Calculated properties

## N out-diffusion at the Ti(0001) surface, 1.9 nitrogen atoms per square nanometer, reaching the best surface site from the best buried site no deeper than 2.15 Å
RPBE + harmonic transition-state theory on rescaled rev-vdW-DF2 geometries and vibrations results
remark: the same calculation in rev-vdW-DF2 missed its lab check; magnetic, but relaxed without spin
log₁₀[k(200 °C)/s⁻¹]: 0.8
log₁₀[k(300 °C)/s⁻¹]: 3.0
log₁₀[k(400 °C)/s⁻¹]: 4.5

## titanium silicide (TiSi<sub>2</sub>) in Fddd, Ar diffusing interstitially, along [001], the direction of fastest diffusion (a ≤ b ≤ c), at the energy minimum Ar displaces one Si atom and sits on its lattice site
RPBE + harmonic transition-state theory on rescaled r²SCAN geometries and vibrations results
remark: not checked against measurements; the small cell strains the interstitial, raising its energy; the small cell strains the saddle, raising its energy; one saddle of the network is mostly a move of host atoms, with an assumed prefactor; an unconverged hop may be higher; a lower path may have been missed; most of the impurity would be trapped at vacancies, so a measured diffusivity would be lower
log10 of the diffusion coefficient in m²/s at 100 °C: -19.0
log10 of the diffusion coefficient in m²/s at 400 °C: -13.9
log10 of the diffusion coefficient in m²/s at 800 °C: -11.5
apparent activation energy of the diffusion coefficient at 400 °C: 0.85 eV
base-10 logarithm of the Arrhenius prefactor for diffusion in m²/s at 400 °C: -7.5

## GaCl<sub>3</sub>/monoclinic HfO<sub>2</sub>(-111) adsorption system, bare surface, adsorbed as the whole molecule, 0.76 per square nanometre
RPBE-D3//r²SCAN+rVV10 results
remark: not checked against measurements; counts from the monomer, though the vapour can be largely dimers
adsorption energy, negative when adsorption is favourable: -2.35 eV

## the reaction ScCp2Cl* → ScCp2* + Cl* on Sc/Si-terminated ScSi(010) (axes c < a < b)
optB88-vdW//rev-vdW-DF2 results
remark: this method puts whole depositions too far uphill
reaction energy at infinite separation of the adsorbed species: -0.07 eV

## intermetallic RhAl in Pm-3m, Ag diffusing by the vacancy mechanism, Al-substitutional, in a pair with V_Al, rich limits at Δμ<sub>i</sub> = 0 or zero vacancy formation energy, whichever is reached first, without other compounds
r²SCAN results
remark: this method missed its lab check; diffusion in real samples may be far faster
activation energy for diffusion including vacancy formation in the rhodium-rich limit: 2.70 eV
activation energy for diffusion including vacancy formation in the aluminum-rich limit: 4.48 eV

## P63mc 4H-SiC with 1.56% substitution of Si by Pb (7.6×10²⁰ cm⁻³), periodic neutral impurity centers of 3m symmetry, hexagonal site with a first shell of 4 C, pristine r2SCAN lattice vectors, non-SOC calculation
LAK on r²SCAN geometries results
remark: not checked against measurements; another form is close in energy, and other methods may prefer it
scattering potential of the dopant for conduction electrons (product of cell volume and r.m.s. matrix element, wave vector change 1.18 Å⁻¹, 0.00 eV from the band edge): 20 eV Å³

## CH3CH2OH adsorbed on Rh(111) precovered with 3.0 CH2CHCH2 per nm², 1.01 nm² cell
rev-vdW-DF2 results
remark: this method missed its lab check on clean surfaces; it binds differently on the clean surface
E<sub>ads</sub> − E<sub>ads</sub>(clean surface), positive if weaker: 0.15 eV

## amorphous In-Ga-Zn-O (In:Ga:Zn = 1:3:2), O atom (bonded to 1 In, 2 Ga and 1 Zn; 3.83 Å from the defect) at an O vacancy with one H 3.9 Å away (charge -1; as H on metal; the missing O was bonded to 1 Ga and 3 Zn; the metals nearest to the vacant site are Ga at 1.6 Å, Zn at 1.6 Å, Ga at 2.0 Å, Ga at 3.2 Å and Ga at 3.3 Å)
HSE06 on r²SCAN geometries results
remark: such values missed their lab check; a learned potential made the glass; it may ionize in a larger cell; metals trap two of the electrons, and in HSE06 such forms are almost never as stable as charge +1
oxygen-17 quadrupolar coupling C_Q: 3.77 MHz

## clean Co(0001), surface Co atom (bonded to H and 9 Co; level with the adsorbate-free surface's top heavy atom; one of 2 alike) beside the adsorbed product of the step H2O → OH* + H* (H2O dissociates at a bond to H), areal coverage of 1.19 per square nanometer
r²SCAN+rVV10 results
remark: the product may have lower forms
length of the Co–H bond: 1.76 Å
d<sub>min</sub>(Co–Co): 2.39 Å
longest Co–Co bond length: 2.52 Å

## gas-phase reaction MoCp2 + B(OH)(OSiH3)2 → MoH(OB(OSiH3)2)Cp2, second reactant: a molecular model of boron's hydroxyl; surface modeled: silica
ωB97X-D3(BJ) results
charge on the molybdenum centre in the product by Hirshfeld partitioning: 0.51 e

## amorphous phase of SrTiO<sub>3</sub>, reaction Sr-O + NH3 → Sr-NH2 + H-O of one molecule with one Sr-O bond, for one 2.41 Å bond chosen for a low-energy transition state, attacked Sr bonded to 7 O, leaving O bonded to 2 Ti and 1 Sr at 106° and 159° to that bond
r²SCAN on r²SCAN+rVV10 geometries results
remark: the same calculation in r2SCAN+rVV10 missed its lab check on reaction energies; a learned potential made the glass; other bonds change too; the search is unsure in glasses with a metal; the attacked bond doesn't fully break
E(product) − E(empty glass) − E(free molecule): 0.51 eV

## reactant complex of the gas-phase reaction Hf(CH3O)(MeCp)2(CH3) + HOSiH2OSiH2OH → Hf(OSiH2OSiH2OH)(MeCp)2(CH3) + CH3OH, singlet; path: proton relay through the neighboring OH; second reactant: a molecular model of a pair of neighbouring silanols; surface modeled: silica
PBE0-D3(BJ)//ωB97X-D3(BJ) results
remark: not checked against measurements
enthalpy change from the free reactants at 298 K: -59.4 kJ mol⁻¹

## uncovered, distorted (100) face of TaN in its cubic phase, Si atom (bonded to 2 H and 2 Cl, and to N of the surface) of intact adsorbed SiH2Cl2, areal coverage of 0.65 per square nanometer
r²SCAN ΔSCF on r²SCAN+rVV10 geometries results
remark: its lab check passed, but had no case like this; the thin slab distorts; the surface is metastable, as it has a lower form; the slab is probably too thin, so it may be 0.4 eV off; at best metastable, as a reacted form is lower
Si 2p3/2 core-level binding energy (CLBE, Fermi-level reference, aligned to one measured peak): 102.18 eV

## near-interface Si dangling bond with three Si back-bonds at SiO<sub>2</sub>/Si(001) in model 3, 0.8 Å into the Si from interface 2, total charge 0, reaction: Si• + NH3 → Si-NH2 + H
LC-ωPBE results
remark: one path at one site in one model; the bonds that change differ from those named; the released atom ends up bonded, not free; the products have a lower arrangement; not checked against measurements
back-reaction barrier, E<sub>b</sub>,rev: 0.78 eV

## clean InAs (110) facet, neutral Be atom on In's site, surface supercell of 1.57 nm²
rev-vdW-DF2//r²SCAN+rVV10 results
remark: r2SCAN+rVV10 missed its lab check; may include the trapping of the dopant's carrier
segregation energy from the sixth atomic layer to the top atomic layer, negative if favourable: 0.37 eV
E(layer 2) − E(layer 6): 0.25 eV
segregation energy from the sixth atomic layer to the third atomic layer, negative if favourable: 0.00 eV
segregation energy from the sixth to the fourth atomic layer, negative if favourable: -0.01 eV

## Sr<sub>5</sub>Ti<sub>4</sub>O<sub>13</sub>:Pb (Ruddlesden-Popper structure, 4 Pb in place of Sr per 2 f.u.), most stable configuration found, cell and ions fully relaxed, P-1 symmetry
r²SCAN+rVV10 results
remark: not checked against measurements
effective coordination number (ECoN) of Sr: 11.7
maximum Sr displacement from the ideal position: 0.17 Å
average Ti bond length: 1.941 Å
shortest Ti bond length: 1.802 Å
effective coordination number (ECoN) of Ti: 5.6
maximum Ti displacement from the ideal position: 0.23 Å

## α-Al2O3 in R-3c, F on O's site next to Zr on Al's site, charge -1, spin 1/2, about C1 symmetry, nucleus: Zr with 5 O at 2.06 to 2.37 Å and 1 F at 2.11 Å, part of the defect and with the most spin
HSE06 results
remark: hardly checked against measurements for such a metal; much of the isotropic part may be the PAW potential's error; the isotropic part is numerically unsure by about 3 MHz; the orbital term is left out, and may be large; the isotropic part lacks core polarization
a<sub>iso</sub>(⁹¹Zr): 38.6 MHz

## polar orthorhombic (Pca21) ZrO2 with Mg on 3.12% of the cation sites, compensating vacancies on 1.56% of the O sites and uncompensated vacancies on 1.56% of the O sites, stress-free, one quasi-random Zr31MgO62 cell, uniform polarization reversal with oxygen crossing the cation planes, through Pbcm
PBEsol results
remark: the same calculation in r2SCAN+rVV10 missed its lab check; real films switch at far lower fields
forward intrinsic coercive field (maximum-slope estimate from the switching path): 13.6 MV/cm
E<sub>c</sub>,int from the path's maximum slope, backward direction: 13.2 MV/cm

## wurtzite BeO in P63mc, B migration by the interstitial mechanism, path: the lowest for long-range travel, charge +3
HSE06 results
remark: depends on the cell's size; not checked against measurements
lowest eigenvalue of the saddle-point elastic dipole tensor relative to the orientation-averaged ground state (positive for lattice expansion): 7.4 eV
intermediate principal value of the saddle-point elastic dipole tensor relative to the orientation-averaged ground state (positive = expansive): 10.8 eV
maximum eigenvalue of the elastic dipole difference P<sub>saddle</sub> − ⟨P<sub>gs</sub>⟩, with ⟨ ⟩ the average over orientations (positive = expansive): 13.5 eV

## reaction Co(CH<sub>3</sub>CH(CH<sub>3</sub>)NC(CH<sub>3</sub>)NC(CH<sub>3</sub>)CH<sub>3</sub>)* → Co* + CH<sub>3</sub>CH(CH<sub>3</sub>)NC(CH<sub>3</sub>)NC(CH<sub>3</sub>)CH<sub>3</sub>* on Co/Si-terminated CoSi(100)
rev-vdW-DF2 results
remark: this method missed its lab check; the path may rise further; only an estimate, as no saddle converged
reaction barrier measured from the adsorbed reactant: 1.04 eV

## cubic Y<sub>2</sub>O<sub>3</sub> in Ia-3, (H<sub>i</sub> + Al<sub>Y</sub>) complex, charge +1, on the Y site with 6 O at 2.25 to 2.33 Å, atom: O with 1 H at 0.99 Å, 3 Y at 2.34 to 2.46 Å, 1 Al at 2.79 Å and 1 O at 2.79 Å, 1.0 Å from the defect
r²SCAN ΔSCF results
remark: such values missed their lab check
O 1s core-level binding energy shift from the defect-free crystal: 2.14 eV
O 1s initial-state CLS vs. defect-free bulk: 1.44 eV
final-state contribution to the O 1s core-level shift relative to the perfect crystal: 0.70 eV

## ordered Mg<sub>0.5</sub>Zn<sub>0.5</sub>O in Pmc2<sub>1</sub>, point defect C<sub>O</sub>, ordered alloy structure, 2a position with a local environment of 2 Mg and 2 Zn, site–neighbour distances averaging 1.98 Å
HSE06 results
nearest-neighbour C–O distance, charge state +2: 1.28 Å
C off-site displacement, q = +2: 2.39 Å
nearest-neighbour C–Zn distance, charge state 0: 1.98 Å
C off-site displacement, q = 0: 0.17 Å
nearest-neighbour C–Zn distance, charge state -1: 1.95 Å
C off-site displacement, q = -1: 0.11 Å

## m-phase HfO<sub>2</sub> (P21/c) containing yttrium at 12.5% and tungsten at 6.25% of all cations, fully relaxed, single Hf<sub>26</sub>Y<sub>4</sub>W<sub>2</sub>O<sub>64</sub> SQS
r²SCAN+rVV10 results
O effective coordination number: 3.3
average bond length of O: 2.122 Å

## gas-phase proton-transfer reaction TaCl<sub>4</sub>I + HI → TaCl<sub>3</sub>I<sub>2</sub> + HCl
transition-state theory with Eckart tunneling on ωB97M-V//ωB97X-D3(BJ) results
remark: this method missed its lab check on rates
log10 per-collision reaction probability (HPL, 100 °C): -9.2
log10 per-collision reaction probability (HPL, 200 °C): -8.2
log10 per-collision reaction probability (HPL, 300 °C): -7.5
log10 per-collision reaction probability (HPL, 400 °C): -6.9